Relaxed structures from a DFT study of Ti on In's site at the In core of the 30° Shockley partial in InP (F-43m)

They can include metastable forms and reference structures, such as a clean host or a free molecule. Learned potentials proposed many of the starting structures, and made any amorphous part.

The defect in the dipole's cell (In287P288Ti, net moment 1 μB), relaxed in r2SCAN:
576
Lattice="22.3452 -20.4671 0.9988 21.172 20.4671 -0.9253 0 0 16.707" pbc="T T T"
P 13.006 9.794 -0.405
P 27.517 9.767 -0.252
In 15.434 10.639 -0.274
In 29.918 10.62 -0.327
P 17.895 6.391 -0.226
P 25.15 6.37 -0.189
In 20.316 7.228 -0.19
In 27.559 7.21 -0.246
P 20.285 9.784 -0.205
In 22.7 10.627 -0.201
P 15.464 13.201 -0.247
P 22.699 13.184 -0.161
In 17.89 14.046 -0.171
In 25.106 14.033 -0.196
P 22.828 2.969 -0.1
In 25.242 3.815 -0.117
P 17.962 16.604 -0.076
P 25.13 16.589 -0.113
In 20.386 17.47 -0.055
In 15.859 0.443 0.034
In 22.94 0.415 0.024
P 13.522 -0.481 0.14
In 27.997 -2.977 0.236
In 13.548 -3.038 0.294
P 30.529 -7.226 0.391
P 32.968 -3.736 0.368
In 11.177 -6.574 0.486
In 32.948 -6.316 0.484
P 11.226 -4.057 0.496
P 8.741 -7.301 0.626
In 6.347 -3.01 0.741
In 35.396 -2.899 0.855
P 6.394 -0.445 0.875
In 4.06 0.467 0.995
P 42.958 -0.438 1.102
In 40.562 0.427 1.169
P 4.409 3.002 1.246
P 35.576 -0.353 1.295
In 6.86 3.833 1.306
P 6.924 6.39 1.421
In 35.952 3.9 1.492
P 9.976 -0.641 1.633
P 35.977 6.448 1.554
In 9.361 7.209 1.617
P 11.893 2.922 1.718
P 33.519 3.238 1.679
In 31.174 7.238 1.741
P 31.143 9.794 1.742
In 11.796 10.679 1.664
In 14.304 3.828 1.845
P 14.245 6.386 1.764
P 28.772 6.378 1.837
P 16.653 9.791 1.825
In 26.314 10.621 1.841
In 28.885 3.82 1.928
P 21.526 6.376 1.905
In 16.669 7.233 1.852
In 23.939 7.22 1.896
P 23.905 9.777 1.885
In 19.075 10.635 1.882
P 19.091 13.193 1.92
P 26.306 13.179 1.877
In 21.506 14.045 1.937
P 31.266 -0.438 1.991
P 19.186 2.977 1.955
P 26.47 2.97 1.975
In 21.602 3.821 1.971
P 21.565 16.603 2.03
In 23.976 17.467 2.002
P 24.174 -0.441 2.109
In 12.244 0.41 2.143
In 19.346 0.427 2.134
In 26.576 0.414 2.072
P 16.945 -0.427 2.185
P 19.529 -17.48 2.298
In 21.937 -16.618 2.25
P 22.008 -14.06 2.335
In 24.423 -13.21 2.341
In 21.995 -6.391 2.34
P 21.928 -3.836 2.263
In 17.1 -2.982 2.299
In 24.343 -2.992 2.271
In 33.471 0.762 2.332
In 17.204 -13.187 2.395
P 24.447 -10.651 2.372
P 17.204 -10.635 2.425
In 19.611 -9.791 2.375
In 26.868 -9.805 2.417
P 19.584 -7.236 2.358
P 26.859 -7.246 2.385
In 14.751 -6.409 2.448
P 14.707 -3.851 2.409
P 29.236 -3.833 2.357
In 31.654 -2.936 2.394
In 29.281 -6.39 2.46
In 9.963 -3.107 2.478
P 31.729 -10.682 2.562
In 12.376 -9.829 2.568
P 12.357 -7.278 2.61
P 34.162 -7.212 2.6
In 7.535 -6.444 2.719
In 36.593 -6.381 2.826
P 7.56 -3.891 2.777
In 7.826 0.428 2.804
P 36.648 -3.818 2.919
In 39.101 -3.002 3.017
P 2.973 -0.439 3.103
P 39.356 -0.452 3.238
In 0.584 0.436 3.163
In 36.968 0.391 3.348
P 8.137 2.929 3.378
P 37.093 2.972 3.563
In 10.594 3.727 3.746
P 10.586 6.311 3.728
In 34.736 7.227 3.66
Ti 32.447 3.821 3.801
P 32.361 6.296 3.787
In 13.002 7.218 3.834
P 13.006 9.791 3.772
In 29.933 10.641 3.83
In 27.559 7.229 3.919
P 27.527 9.787 3.919
In 15.43 10.646 3.901
P 15.452 13.211 3.926
P 15.527 2.971 3.97
P 30.141 2.961 3.999
In 17.955 3.819 4.028
In 25.229 3.818 4.041
P 17.888 6.377 3.952
P 25.153 6.375 3.981
In 20.309 7.223 3.988
P 20.286 9.781 3.971
In 22.702 10.632 3.976
P 22.715 13.192 4.014
In 17.879 14.046 4.01
In 25.125 14.048 3.979
In 30.087 0.389 4.11
P 22.823 2.97 4.065
P 17.941 16.604 4.112
P 25.19 16.611 4.061
In 20.362 17.466 4.126
P 27.711 -0.468 4.201
P 20.58 -0.439 4.208
In 15.659 0.426 4.236
In 22.975 0.417 4.189
P 23.131 -17.473 4.337
In 25.552 -16.612 4.342
In 20.717 -2.991 4.346
In 18.316 -16.622 4.395
P 25.631 -14.055 4.434
In 20.798 -13.208 4.429
P 23.206 -7.245 4.436
In 18.372 -6.4 4.449
P 25.56 -3.852 4.379
P 18.315 -3.845 4.38
In 27.981 -3.004 4.422
P 13.22 -0.437 4.368
P 18.39 -14.06 4.472
In 28.055 -13.208 4.501
P 20.813 -10.648 4.462
P 28.093 -10.646 4.517
In 15.991 -9.816 4.525
In 23.228 -9.802 4.457
P 15.97 -7.26 4.518
In 25.626 -6.406 4.463
P 32.985 -3.725 4.541
In 13.475 -2.989 4.475
P 13.594 -10.688 4.619
In 30.52 -9.793 4.63
P 30.533 -7.22 4.568
In 11.114 -6.367 4.671
In 32.951 -6.309 4.659
P 11.058 -3.773 4.688
P 8.735 -7.27 4.796
In 6.434 -3.003 4.907
In 35.44 -2.944 5.018
P 6.738 -0.442 4.998
In 4.293 0.426 5.137
In 33.547 0.738 5.144
P 42.876 -0.441 5.291
In 40.486 0.432 5.37
P 4.447 2.981 5.412
P 35.783 -0.43 5.467
In 6.885 3.817 5.463
P 6.935 6.379 5.584
In 35.948 3.91 5.666
P 35.978 6.454 5.738
In 9.366 7.209 5.786
In 11.796 10.68 5.84
P 11.842 2.887 5.926
P 33.524 3.19 5.879
P 14.231 6.363 5.945
In 31.164 7.234 5.855
P 31.139 9.791 5.894
In 14.275 3.798 6.033
In 28.828 3.822 6.019
P 28.762 6.38 5.997
In 16.658 7.222 6.026
P 16.648 9.783 5.996
In 26.312 10.616 6.015
P 19.193 2.976 6.128
P 26.428 2.964 6.133
In 21.607 3.82 6.144
P 21.528 6.375 6.08
In 23.941 7.218 6.068
P 23.903 9.774 6.06
In 19.071 10.629 6.056
P 19.093 13.188 6.091
P 26.299 13.171 6.058
In 21.508 14.044 6.107
P 31.456 -0.375 6.174
P 21.572 16.603 6.193
In 23.982 17.476 6.158
P 16.967 -0.438 6.281
P 24.142 -0.449 6.304
In 19.361 0.425 6.269
In 26.532 0.41 6.276
In 21.921 -16.614 6.429
P 21.922 -3.84 6.45
P 19.51 -17.477 6.473
P 22.002 -14.056 6.512
In 24.416 -13.199 6.519
P 24.448 -10.641 6.548
P 19.58 -7.237 6.543
In 21.992 -6.395 6.521
P 14.708 -3.862 6.534
P 29.264 -3.811 6.533
In 17.099 -2.99 6.455
In 24.336 -2.998 6.453
In 17.207 -13.186 6.573
P 17.203 -10.634 6.611
In 19.611 -9.792 6.556
In 26.87 -9.796 6.597
P 26.868 -7.235 6.562
In 14.755 -6.418 6.604
In 29.292 -6.374 6.638
In 31.687 -2.897 6.57
In 12.102 0.402 6.564
P 31.73 -10.683 6.735
In 12.375 -9.84 6.695
P 12.359 -7.288 6.696
P 34.16 -7.213 6.776
In 7.529 -6.46 6.904
In 9.926 -3.106 6.917
In 36.592 -6.387 7.013
P 7.528 -3.911 6.998
P 36.64 -3.827 7.119
In 39.082 -2.987 7.206
P 3.003 -0.428 7.19
In 7.681 0.446 7.231
In 0.606 0.436 7.277
P 39.291 -0.434 7.455
In 36.895 0.46 7.591
P 8.092 2.965 7.58
P 9.932 -0.632 7.742
P 37.086 3.014 7.75
In 34.762 7.282 7.84
In 10.563 3.746 7.942
P 10.577 6.325 7.907
P 13.006 9.794 7.948
In 32.348 3.933 7.998
P 32.348 6.478 7.968
In 12.998 7.221 8.011
In 29.919 10.615 7.994
P 15.557 2.977 8.143
P 29.992 3.005 8.137
P 17.895 6.391 8.127
In 27.556 7.211 8.094
P 20.284 9.784 8.148
P 27.517 9.768 8.094
In 15.434 10.639 8.078
P 15.463 13.202 8.101
In 30.174 0.459 8.21
P 22.816 2.967 8.245
In 17.97 3.839 8.198
In 25.225 3.815 8.219
P 25.147 6.37 8.158
In 20.315 7.228 8.163
In 22.699 10.627 8.152
P 22.698 13.184 8.192
In 17.889 14.046 8.182
In 25.105 14.033 8.155
P 25.129 16.589 8.24
P 27.782 -0.434 8.346
P 17.961 16.604 8.275
In 20.385 17.471 8.298
P 20.532 -0.432 8.394
In 15.858 0.442 8.387
In 22.937 0.413 8.379
P 23.138 -17.475 8.5
In 25.561 -16.615 8.499
In 20.7 -2.984 8.524
P 13.522 -0.482 8.492
In 18.321 -16.615 8.576
P 25.633 -14.058 8.599
In 20.8 -13.205 8.609
P 20.819 -10.647 8.639
In 23.232 -9.798 8.636
P 23.215 -7.241 8.612
In 18.362 -6.39 8.628
In 25.634 -6.395 8.638
P 18.293 -3.832 8.56
P 25.577 -3.838 8.553
In 13.547 -3.038 8.646
In 27.996 -2.978 8.59
P 18.393 -14.056 8.651
In 28.062 -13.222 8.668
P 28.093 -10.657 8.691
In 15.984 -9.794 8.704
P 15.955 -7.237 8.7
P 30.529 -7.227 8.746
P 32.975 -3.738 8.723
P 13.575 -10.628 8.798
In 30.518 -9.8 8.805
In 11.177 -6.576 8.835
In 32.948 -6.317 8.838
P 11.226 -4.058 8.847
P 8.741 -7.304 8.966
In 6.347 -3.01 9.092
In 35.414 -2.922 9.204
P 6.393 -0.445 9.227
In 4.059 0.467 9.349
P 42.953 -0.438 9.452
In 40.556 0.426 9.516
P 35.616 -0.39 9.632
P 4.409 3.002 9.599
In 6.86 3.832 9.66
P 6.923 6.389 9.775
In 35.923 3.891 9.868
P 35.97 6.44 9.911
P 9.977 -0.641 9.985
In 9.361 7.207 9.971
In 11.795 10.676 10.018
P 11.895 2.922 10.072
P 33.523 3.124 10.055
P 14.245 6.386 10.117
In 31.141 7.298 10.061
P 31.129 9.841 10.086
In 14.305 3.829 10.199
In 28.821 3.827 10.249
P 28.761 6.387 10.184
In 16.67 7.234 10.206
In 23.94 7.221 10.247
P 16.653 9.793 10.178
P 23.906 9.777 10.236
In 19.075 10.635 10.235
In 26.316 10.622 10.19
P 26.307 13.178 10.227
P 31.257 -0.453 10.331
P 19.185 2.978 10.308
P 26.424 2.969 10.317
In 21.6 3.822 10.323
P 21.526 6.377 10.258
P 19.09 13.194 10.274
In 21.506 14.044 10.29
In 26.574 0.415 10.427
P 21.564 16.603 10.383
In 23.976 17.466 10.355
P 16.945 -0.426 10.539
P 24.174 -0.442 10.464
In 12.245 0.41 10.495
In 19.346 0.428 10.488
P 19.524 -17.481 10.645
In 21.933 -16.619 10.601
P 21.928 -3.837 10.616
In 24.341 -2.993 10.624
P 22.007 -14.061 10.688
In 17.2 -13.192 10.75
In 24.422 -13.211 10.694
P 24.445 -10.652 10.725
In 19.61 -9.793 10.729
P 19.583 -7.237 10.711
P 26.856 -7.248 10.739
In 21.995 -6.392 10.693
P 29.231 -3.839 10.711
In 17.101 -2.979 10.653
In 31.65 -2.949 10.748
In 33.503 0.655 10.686
P 17.202 -10.637 10.779
In 26.866 -9.807 10.77
In 14.752 -6.404 10.801
In 29.277 -6.395 10.814
P 14.708 -3.847 10.762
In 9.963 -3.107 10.83
P 31.728 -10.684 10.915
In 12.376 -9.819 10.919
P 12.357 -7.269 10.962
P 34.162 -7.215 10.954
In 7.537 -6.447 11.062
P 7.561 -3.893 11.127
In 36.596 -6.394 11.182
In 7.825 0.426 11.158
P 36.656 -3.835 11.274
In 39.103 -3.006 11.372
P 2.97 -0.44 11.455
In 0.579 0.435 11.515
P 39.367 -0.457 11.591
In 36.976 0.378 11.703
P 8.136 2.927 11.731
P 37.1 2.962 11.916
In 34.772 7.27 12.016
In 10.594 3.726 12.099
P 10.586 6.31 12.082
P 32.343 6.517 12.148
P 13.006 9.79 12.126
In 32.377 3.989 12.161
In 13.002 7.217 12.188
In 29.923 10.664 12.184
P 15.53 2.973 12.325
P 30.034 2.969 12.323
P 17.89 6.379 12.306
P 25.151 6.379 12.335
In 20.311 7.223 12.342
In 27.556 7.235 12.274
P 20.288 9.782 12.324
P 27.525 9.792 12.273
In 15.43 10.644 12.258
In 22.705 10.631 12.33
P 15.452 13.208 12.286
In 25.128 14.047 12.332
P 22.815 2.97 12.421
In 17.958 3.821 12.383
In 25.217 3.822 12.398
P 22.716 13.191 12.367
In 17.879 14.045 12.365
P 25.191 16.61 12.414
In 22.977 0.419 12.544
In 30.121 0.39 12.461
P 17.94 16.603 12.469
In 20.362 17.465 12.481
P 27.731 -0.452 12.553
P 20.582 -0.436 12.562
In 15.66 0.428 12.59
P 23.13 -17.475 12.686
In 18.319 -16.626 12.746
In 25.551 -16.613 12.694
P 18.318 -3.839 12.734
P 25.563 -3.847 12.732
In 20.72 -2.988 12.7
P 13.221 -0.434 12.722
P 18.391 -14.064 12.824
P 25.63 -14.056 12.787
In 20.798 -13.208 12.782
P 20.814 -10.648 12.815
In 23.228 -9.8 12.81
P 23.208 -7.243 12.789
In 18.378 -6.394 12.802
In 25.627 -6.402 12.816
In 13.476 -2.986 12.829
In 27.982 -2.994 12.773
In 28.055 -13.209 12.854
P 28.092 -10.647 12.87
In 16.002 -9.799 12.879
P 15.976 -7.247 12.872
P 30.533 -7.222 12.922
P 32.988 -3.727 12.896
P 13.603 -10.654 12.974
In 30.519 -9.795 12.983
In 11.115 -6.36 13.024
In 32.952 -6.31 13.013
P 11.058 -3.768 13.042
P 8.732 -7.252 13.15
In 6.436 -3.008 13.26
In 35.454 -2.965 13.375
P 6.738 -0.445 13.351
In 4.292 0.425 13.49
In 33.59 0.648 13.483
P 42.876 -0.442 13.647
In 40.485 0.429 13.728
P 35.839 -0.467 13.839
P 4.446 2.98 13.765
In 6.884 3.816 13.816
P 6.935 6.379 13.937
In 35.955 3.901 14.019
P 35.98 6.448 14.09
In 9.366 7.208 14.139
P 33.571 3.101 14.206
In 11.795 10.679 14.193
P 11.842 2.887 14.28
P 14.231 6.363 14.299
In 31.136 7.307 14.252
P 31.127 9.847 14.263
In 14.275 3.798 14.387
In 28.816 3.831 14.392
P 21.53 6.376 14.436
P 28.758 6.391 14.356
In 16.659 7.221 14.381
In 23.943 7.218 14.426
P 16.649 9.783 14.352
P 23.905 9.774 14.416
In 19.072 10.628 14.41
In 26.315 10.616 14.374
P 19.094 13.188 14.446
P 26.3 13.171 14.414
P 31.467 -0.381 14.537
P 19.197 2.978 14.485
P 26.42 2.969 14.49
In 21.612 3.821 14.506
In 21.51 14.043 14.46
P 21.573 16.602 14.547
In 23.983 17.476 14.512
P 16.968 -0.435 14.635
In 19.363 0.427 14.622
In 26.541 0.415 14.629
P 24.15 -0.445 14.657
P 19.516 -17.48 14.824
In 21.925 -16.615 14.781
P 21.925 -3.838 14.803
In 17.102 -2.987 14.809
In 24.338 -2.995 14.806
P 22.003 -14.057 14.865
In 17.209 -13.187 14.925
In 24.416 -13.199 14.872
P 24.447 -10.642 14.901
In 19.613 -9.791 14.91
P 19.582 -7.235 14.896
P 26.866 -7.236 14.915
In 21.994 -6.393 14.875
P 14.71 -3.856 14.888
P 29.257 -3.815 14.883
In 31.677 -2.904 14.921
In 12.102 0.402 14.918
P 17.205 -10.633 14.964
In 26.87 -9.797 14.95
In 14.758 -6.411 14.958
In 29.29 -6.377 14.989
P 31.73 -10.684 15.089
In 12.376 -9.825 15.055
P 12.36 -7.276 15.051
P 34.16 -7.213 15.131
In 7.53 -6.46 15.266
In 9.926 -3.106 15.272
In 36.591 -6.389 15.375
P 7.529 -3.911 15.354
P 36.637 -3.829 15.491
P 3.004 -0.428 15.544
In 39.08 -2.989 15.563
In 0.607 0.436 15.632
In 7.681 0.444 15.584
P 39.298 -0.437 15.82
P 8.091 2.964 15.933
In 36.904 0.46 15.966
P 9.932 -0.632 16.097
P 37.111 3.012 16.096
In 34.764 7.282 16.191
In 10.562 3.746 16.296
In 32.363 3.926 16.272
P 10.576 6.325 16.261
P 32.352 6.474 16.307
In 12.998 7.221 16.365
P 15.557 2.977 16.497
P 30.007 3.004 16.488
In 30.183 0.457 16.57
In 17.971 3.838 16.553
P 20.535 -0.431 16.747
P 27.789 -0.433 16.7
P 23.139 -17.475 16.855
In 18.34 -16.614 16.93
In 25.561 -16.615 16.853
P 18.295 -3.831 16.913
P 25.577 -3.837 16.907
In 20.702 -2.983 16.878
P 18.397 -14.055 17.004
P 25.634 -14.058 16.952
In 20.803 -13.203 16.962
In 28.062 -13.222 17.021
P 28.093 -10.656 17.044
P 20.821 -10.645 16.993
In 23.233 -9.796 16.989
P 23.216 -7.239 16.966
In 18.363 -6.388 16.981
In 25.635 -6.393 16.992
In 15.986 -9.794 17.056
P 15.956 -7.236 17.053
P 13.577 -10.628 17.151
In 30.519 -9.8 17.158
